According to PBEsol on HSE06 geometries, an Ir dopant on a Ti site in tetragonal SrTiO<sub>3</sub> (I4/mcm, #140) (charge +1, spin 1, about C1 symmetry, nucleus: Sr with 12 O at 2.64 to 2.87 Å, 3.4 Å from the atom with the most spin) (remark: some of the distortion may be the host's own; the sign means little, as η is near 1) has an electric quadrupole coupling constant of strontium-87 of -7.80 MHz.
At the HSE06 level, the Sr-N pair (Sr<sub>Zr</sub>–N<sub>O</sub>) in m-ZrO<sub>2</sub> (charge +2, spin 1/2, on the O site with 3 Zr at a mean 2.09 Å, about C1 symmetry, nucleus: Sr with 7 O at 2.28 to 3.05 Å, part of the defect, 3.39 Å from the atom with the most spin) shows an electric quadrupole coupling constant of strontium-87 of 131 MHz, an EFG asymmetry parameter η of 0.55 and a net unpaired spin inside the atomic Voronoi polyhedron of 0.001 electrons.